DFT results

crystal	space group	functional	result
InAlSiS4	I222	DFT (r2SCAN)	signed distance to the hull of all other phases (positive above) 14 meV per atom
Ag2 As2 Th1	P-3m1, trigonal	hybrid DFT (HSE06)	signed distance to the hull of all other phases (positive above) -6 meV per atom
Ga2 O3	P2_1, monoclinic	DFT (r2SCAN)	signed distance to the hull of all other phases (positive above) 26 meV per atom
As1 P1 Zr2	R-3m, rhombohedral	r²SCAN+rVV10	signed distance to the hull of all other phases (positive above) 78 meV per atom; N(EF) 0.43 per eV per atom
Eu1 Te2	P4/nmm, tetragonal	r²SCAN+rVV10	signed distance to the hull of all other phases (positive above) -26 meV per atom; N(EF) 0.99 per eV per atom
Ca2 H4 Pd1	I4/mmm, tetragonal	r²SCAN+rVV10	signed distance to the hull of all other phases (positive above) 38 meV per atom; N(EF) 0.14 per eV per atom
C4 Cu1 N3	Cc, monoclinic	DFT (r2SCAN)	signed distance to the hull of all other phases (positive above) 424 meV per atom
N1 Sc2	R-3m, rhombohedral	DFT (r2SCAN)	signed distance to the hull of all other phases (positive above) 49 meV per atom; N(EF) 0.74 per eV per atom
Ba1 Bi1 Cl1	I4/mmm, tetragonal	r²SCAN+rVV10	signed distance to the hull of all other phases (positive above) 15 meV per atom; N(EF) 0.07 per eV per atom
Zn(NH3)CN2	P2_12_12_1, orthorhombic	r²SCAN+rVV10	signed distance to the hull of all other phases (positive above) 8 meV per atom
RbCdScTe3	Cmcm	DFT (r2SCAN)	signed distance to the hull of all other phases (positive above) 21 meV per atom
Cd1 Hg1 Si1 Te4	P-42_1m, tetragonal	r²SCAN+rVV10	signed distance to the hull of all other phases (positive above) 16 meV per atom